DFT results

SnTa₄C₂As in P6̄m2, no. 187, neutral Ta self-interstitial (Taᵢ), cell size N_atoms = 32; r²SCAN; average DOS within approximately ±0.4 eV of the Fermi level: 0.343 states/eV per atom
Ti₅RbSe₈ in C2/m, no. 12, neutral Se vacancy defect (Vac_Se) (site 1 of 4), cell size N_atoms = 28; LDA; average DOS within approximately ±0.4 eV of the Fermi level: 0.820 states/eV per atom
Ca3Cu2O5 in Immm, neutral Cu vacancy, 50-atom cell; r2SCAN-L; average DOS within approximately ±0.4 eV of the Fermi level: 0.177 states/eV per atom
WV₂B₆ in P6/mmm, no. 191, Mo atom occupying a vanadium lattice site (Mo_V), sublattice concentration 1/6; SCAN; average DOS within approximately ±0.4 eV of the Fermi level: 0.425 states/eV per atom